Computed values

PSb₂Y₃ [Immm] by PBEsol => density of states N(E) averaged over approximately E_F ± 0.4 eV 0.186 states/eV per atom, unscreened plasma energy averaged over polarisation directions 2.725 eV, direction-averaged resistivity scaling figure of merit (ρ_0λ) 46.92 10⁻¹⁶ Ω m², ΔE_mix vs. Fm3̄m YSb and Fm3̄m YP 46.92 meV/atom
BInP₂ [P3m1], germanium at the indium position (Ge(In)), 1/9 substitution by LDA => density of states N(E) averaged over approximately E_F ± 0.4 eV 0.183 states/eV per atom
TiVO4 [Cmmm], neutral Ti vacancy, 24-atom cell by RPBE (remark: doubtful: the average over energy may be far from the value at the Fermi level itself, and can even change the other way) => density of states N(E) averaged over approximately E_F ± 0.4 eV 0.053 states/eV per atom
D022 Al₃Nb [I4/mmm], zinc at the aluminum position (Zn(Al)) (site 2 of 2), 1/27 substitution by PBEsol (remark: doubtful) => density of states N(E) averaged over approximately E_F ± 0.4 eV 0.194 states/eV per atom
AgAu₇In₃Ni₅ [Amm2], arsenic at the indium position (As(In)) (next to 10 Au and 2 Ni), 1/6 substitution by r2SCAN => density of states N(E) averaged over approximately E_F ± 0.4 eV 0.595 states/eV per atom
CHfN₂Ti₂ [Imm2] by PBE => density of states N(E) averaged over approximately E_F ± 0.4 eV 0.342 states/eV per atom
AgCu₅Sn₂ [Pmm2], neutral copper monovacancy (V(Cu)) (site 3 of 3), 32-atom supercell by r2SCAN => density of states N(E) averaged over approximately E_F ± 0.4 eV 0.271 states/eV per atom
CNZr₂ [R3̄m], tantalum at the zirconium position (Ta(Zr)), 1/14 substitution by PBE => density of states N(E) averaged over approximately E_F ± 0.4 eV 0.253 states/eV per atom